{"formula": "Ru(0001) (clean surface)", "case": "tetrakis(dimethylamido)hafnium adsorbed on a full inhibitor layer of aniline (bound by aniline → C6H6N* + ½ H2; 1.9 per nm²), less one molecule per cell,, 1.57 nm² supercell, gas pressure 10 Pa", "xc": "transition-state theory on rev-vdW-DF2//r2SCAN+rVV10", "remark": "not checked against measurements; with estimated vibrations", "base-10 logarithm of the equilibrium fractional coverage of the intact adsorbate at 250 °C, without reactions": 0.0}
{"formula": "bare W(110)", "case": "reaction [C5H4N]* + Mo(PhEt)2 → [C5H4N]Mo(PhEt)* + PhEt (Mo(PhEt)2 = bis(ethylbenzene)molybdenum) at a full inhibitor layer of pyridine (bound by pyridine → C5H4N* + ½ H2; 4.7 per nm²), less one molecule per cell,, 1.48 nm² cell", "xc": "rev-vdW-DF2//r2SCAN+rVV10", "remark": "not checked against measurements; a spectator ligand has slipped on or left its metal; a structure isn't fully relaxed", "ΔE, separated reactants → adsorbed products [eV]": -1.98, "net reaction energy with reactants and products at infinite separation [eV]": -1.42}
{"formula": "e + TeH(SH) → H + Te(SH)+ + 2e (dissociative ionization, gas phase)", "xc": "r2SCAN-D4//ωB97X-D3(BJ)", "remark": "not checked against measurements; a ground state's spin is unsure", "thermodynamic threshold (T = 0 K) [eV]": 10.95}
{"formula": "AlCl3 adsorbed on Si(110), with one H on each top Si atom", "case": "coverage 0.80 per nm², intact", "xc": "RPBE-D3//r2SCAN+rVV10", "remark": "not checked against measurements; counts from the monomer, though the vapour can be largely dimers", "energy of adsorption, negative when adsorption is favorable [eV]": -0.62}
{"formula": "amorphous SiO2 film surface with an areal OH density of 4.1/nm²", "case": "reaction Mo(CO)6 → Mo(CO)5* + CO at a full inhibitor layer of butylphosphonic acid (bound by BuPO3H2 + OH* → PC4H10O3* + H2O; 3.4 per nm²), 1.45 nm² supercell, gas pressure 10 Pa", "xc": "transition-state theory on rev-vdW-DF2//r2SCAN+rVV10", "remark": "not checked against measurements; from a constrained structure, not a true saddle; one patch of a glass that a learned potential made; the slab has a lower form; with estimated vibrations", "log10 k_fwd (k_fwd in s⁻¹, adsorbed reactant) at 250 °C": -12.1}
{"formula": "gas-phase dissociative ionization e⁻ + MeOCH2CH2OMe → CH3OCHCH2OCH3 + H⁺ + 2 e⁻", "case": "parent molecule: 1,2-dimethoxyethane", "xc": "CCSD(T)//ωB97X-D3(BJ)", "thermodynamic threshold (T = 0 K) [eV]": 17.62}
{"formula": "Rh(111) + adatom", "case": "reaction Rh* + Hacac(g) → Rh(acac)* + 0.5 H2(g) at the added Rh atom (originally bonded to 3 Rh), surface area of 1.55 nm² per cell", "xc": "RPBE//r2SCAN+rVV10", "remark": "not checked against measurements; its electronic state is in doubt; r2SCAN+rVV10's magnetism here may be an artefact", "ΔE of ligand uptake [eV]": 0.12}
{"formula": "amorphous WO3 with 4.1 OH per nm² (a model of tungsten's native oxide)", "case": "acetylacetone (enol) adsorbed, 1.46 nm² cell", "xc": "transition-state theory on HSE06-D3(BJ)//r2SCAN+rVV10", "remark": "not checked against measurements; one patch of a glass that a learned potential made", "Arrhenius E_des for intact molecular desorption at 250 °C [eV]": 0.93, "decadic logarithm of the molecular desorption rate constant in s⁻¹ at 150 °C": 7.6, "decadic logarithm of the molecular desorption rate constant in s⁻¹ at 250 °C": 9.8, "decadic logarithm of the molecular desorption rate constant in s⁻¹ at 350 °C": 11.2, "decadic logarithm of the molecular desorption rate constant in s⁻¹ at 450 °C": 12.2}
{"formula": "aqueous cleavage of the Si-As bond of SiH2(OH)-AsH2 (a cluster model of arsenic-doped silicon) by water", "case": "adduct-free direct route in pure H₂O, 3 explicit waters in addition to the reactants", "xc": "PBE0-D3(BJ)/SMD//B3LYP-D4", "remark": "this method missed its lab check", "Gibbs free energy barrier at 25 °C (largest rise from the reactants or any preceding minimum) [kJ/mol]": 76.5, "decadic logarithm of the Eyring–Polanyi rate per bond in s⁻¹ at 25 °C in neat water": -0.6}
{"formula": "a-LaAlO3", "case": "reaction La-O + HF → La-F + H-O of one molecule with one La-O bond, at one 2.22 Å bond picked for a low product, with the attacked La bonded to 6 O, and the leaving O to 3 La at angles of 118° and 127° to the bond, in the product", "xc": "r2SCAN+rVV10", "remark": "a learned potential made the glass; other bonds change too; the molecule falls apart with no barrier; the attacked bond doesn't fully break", "net charge on the attacked La by Bader partitioning [e]": 2.24, "leaving O Bader charge [e]": -1.36, "Bader charge on the F atom of the molecule [e]": -0.82, "net Bader charge on the transferring H [e]": 0.62}
{"formula": "amorphous gallium zinc oxide with an atomic Ga:Zn ratio of 2:1", "case": "13 O atoms (those within 4 Å of the defect) at an O vacancy holding one H (charge +1; as H on metal; the missing O was bonded to 3 Ga; nearest metals Ga at 1.8 Å, Ga at 2.0 Å, Ga at 2.3 Å, Ga at 3.3 Å and Zn at 3.4 Å)", "xc": "r2SCAN", "remark": "not checked against measurements; a learned potential made the glass; without the cell's charged background, about 0.2 eV higher per unit of positive charge", "site-averaged initial-state O 1s CLBE shift relative to the same sites without the defect [eV]": 0.18}
{"formula": "the gas-phase dissociative ionization e⁻ + MnOBr2 → MnBr2⁺ + O + 2 e⁻", "xc": "ωB97M-V//ωB97X-D3(BJ)", "remark": "not checked against measurements; unsure, as CCSD(T) disagrees; spin-contaminated", "thermodynamic threshold (T = 0 K) [eV]": 12.40}
{"formula": "amorphous InGaZnO4 (cooled at 270 K/ps)", "case": "O atom (neighbours Ga at 1.86 Å (which has 5 O), Zn at 1.94 Å (4 O), In at 2.13 Å (5 O); 2.62 Å from the defect) at an O vacancy (charge 0; the missing O was bonded to 2 Ga and 1 Zn; nearest metals Zn at 1.6 Å, Ga at 1.8 Å, Ga at 1.8 Å, Zn at 3.2 Å and In at 3.4 Å), 1 eV broadening, energy scale calibrated to ZnO's measured peak", "xc": "r2SCAN with half a core hole", "remark": "not checked against measurements; a learned potential made the glass", "oxygen K-edge photoabsorption cross section at peak 1 of 4 [Mb]": 0.43, "cross section at the 2nd of 4 maxima in the O K-edge NEXAFS [Mb]": 1.22, "σ_peak (O K-edge XAS, peak 3 of 4) [Mb]": 0.69, "O K-edge XAS peak cross-section (peak 4 of 4) [Mb]": 0.46}
{"formula": "the reaction MoCl5(g) + 5/2 CH3CH(CH3)OH(g) → Mo(s) + 5/2 CH3C(CH3)O(g) + 5 HCl(g)", "xc": "ωB97M-V with measured sublimation enthalpies", "remark": "this method missed its lab check", "enthalpy of reaction at 298 K [eV]": 0.41}
{"formula": "β-Si3N4", "case": "sulfur replacing nitrogen (SN), most favourable atomic arrangement for each defect charge", "xc": "DD-r2SCAN", "remark": "a doubtful state; not checked against measurements", "charge-state transition level (−1/+1) referenced to the VBM [eV]": 4.54, "pressure coefficient of ε(+1/-1) − EV [meV/GPa]": -5, "pressure coefficient of the depth of the (+1/-1) charge transition level below the conduction band edge [meV/GPa]": 19}
{"formula": "1L SnSe2 on 1L GaSe with parallel alignment and AbbA-CaB stacking order", "case": "atomic planes listed from the bottom, A/B/C for anions, layers strained to share one in-plane unit cell", "xc": "rev-vdW-DF2 with spin-orbit coupling", "remark": "not checked against measurements", "highest valence-band energy minus the top-side vacuum energy, at 0.21 of the way from the Γ point to the K point [eV]": -5.829, "layer 1 contribution to the VBM (layers counted from the bottom) [%]": 81, "layer 2 contribution to the VBM (layers counted from the bottom) [%]": 19, "energy of the conduction band bottom at M with the top-side vacuum level set to zero [eV]": -5.448, "proportion of the conduction-band-edge state localised in layer 1 from the bottom [%]": 2, "proportion of the conduction-band-edge state localised in layer 2 from the bottom [%]": 98}
{"formula": "m-ZrO2", "case": "carbon replacing oxygen (CO), charge -1, spin 1/2, on the O site with 4 Zr at a mean 2.21 Å, about C1 symmetry, nucleus: C with 4 Zr at 2.17 to 2.28 Å, part of the defect and with the most spin", "xc": "HSE06", "remark": "this charge is never the stable one", "smallest-magnitude principal value of the ¹³C hyperfine tensor [MHz]": -35.1, "principal ¹³C hyperfine coupling constant of intermediate magnitude [MHz]": -36.6, "largest-magnitude principal component of the carbon-13 HFC tensor [MHz]": 139, "core-polarization contribution to the ¹³C isotropic hyperfine coupling constant [MHz]": -68.2}
{"formula": "bixbyite In2O3", "sg": "Ia-3, #206", "case": "sodium replacing indium (NaIn), most favourable atomic arrangement for each defect charge", "xc": "HSE06", "remark": "not checked against measurements", "formation energy change ΔE_form at the VBM for defect charge -2 and a -1.5% hydrostatic change in cell volume [meV]": 93, "formation energy change ΔE_form at the VBM for defect charge -2 and a +1.5% hydrostatic change in cell volume [meV]": -101, "strain-induced change in formation energy of the defect in charge state -2 with the Fermi level at the valence band maximum, most favourable orientation, (001) biaxial strain of -2% [meV]": 30, "strain-induced change in formation energy of the defect in charge state -2 with the Fermi level at the valence band maximum, most favourable orientation, (001) biaxial strain of +2% [meV]": -225, "ΔE_form (-1% strain, uniaxial stress ∥ [110], q = -2, EF at VBM, most stable orientation) [meV]": 4, "ΔE_form (+1% strain, uniaxial stress ∥ [110], q = -2, EF at VBM, most stable orientation) [meV]": -36}
{"formula": "4-atom tin cluster supported on hydroxylated α-Al2O3(0001) bearing 15.3 bridging OH per square nanometre", "case": "energetically preferred flat adsorption geometry", "xc": "r2SCAN+rVV10", "remark": "the flat form isn't level", "minimum Sn-Sn interatomic distance in the cluster [Å]": 2.76, "d_min to surface O [Å]": 2.42, "qB(cluster) [e]": 0.09, "μ_spin(cluster), Hirshfeld [μ_B]": 0.0, "adhesion energy from a single-point free-cluster reference at the supported geometry (positive if bound) [eV]": 1.43}
{"formula": "indium-doped Al0.83Sc0.17N, hexagonal BN-like polymorph with planarity enforced, 8.33% cation-site doping", "case": "zero stress, one Al36Sc8In4N48 special quasirandom structure (SQS)", "xc": "r2SCAN+rVV10", "remark": "not checked against measurements", "a lattice parameter [Å]": 3.394, "cell length c [Å]": 4.293}
{"formula": "Al_Si at the CoSi2(111)/Ti(0001) coincidence interface (Si-terminated CoSi2)", "case": "1 solute per 0.86 nm², 7:12 surface unit cell match, twist angle 10.9°, Ti strain -2.2% and -2.2%", "xc": "r2SCAN", "remark": "not checked against measurements; an idealized interface, with no sites tried inside the Ti; the partner has distorted; the fracture surfaces are metastable; the host has moments that may be an artifact; the interface was relaxed in a higher electronic state; the conductor would break within itself first", "surface segregation energy of a substitutional solute from bulk CoSi2 onto the CoSi2 fracture surface (< 0 when bound) [eV]": -0.05}
{"formula": "a-HfSiO4", "case": "reaction Hf-O + NH3 → Hf-NH2 + H-O of one molecule with one Hf-O bond, at one 1.97 Å bond picked for a low transition state and for a low product, with the attacked Hf bonded to 6 O, and the leaving O to 2 Hf at an angle of 107° to the bond, in the product", "xc": "r2SCAN+rVV10", "remark": "a learned potential made the glass; other bonds change too; the attacked bond doesn't fully break", "net charge on the attacked Hf by Bader partitioning [e]": 2.67, "leaving O Bader charge [e]": -1.32, "Bader charge on the N atom of the molecule [e]": -1.43, "net Bader charge on the transferring H [e]": 0.66}
{"formula": "Ti-Al compound TiAl", "sg": "P4/mmm, #123", "case": "slip by 1/2[1-10] on the (111) plane, in-plane biaxial strain of +2% (positive = tensile)", "xc": "PBEsol on r2SCAN geometries", "remark": "not checked against measurements", "γ_usf with in-plane atomic positions held fixed and relaxation along the plane normal [mJ/m²]": 935}
{"formula": "amorphous In-Ga-Zn oxide (In:Ga:Zn = 2:2:1)", "case": "O atom (neighbours Ga at 1.84 Å (which has 4 O), Zn at 1.94 Å (4 O), Ga at 1.97 Å (5 O)), defect-free, quenched sample 2, 1 eV broadening, energy scale calibrated to ZnO's measured peak", "xc": "LAK with a full core hole on r2SCAN geometries", "remark": "such values missed their lab check; a learned potential made the glass", "oxygen K-edge photoabsorption onset (defined by σ reaching 0.25 Mb) [eV]": 532.07, "O K-edge XAS centroid (528–548 eV) [eV]": 538.34, "oxygen K-edge absorption peak energy (1st of 3 peaks) [eV]": 534.2, "energy of the 2nd of 3 maxima in the oxygen K-edge X-ray absorption spectrum [eV]": 536.7, "O K-edge XANES peak position (peak 3 of 3) [eV]": 539.3}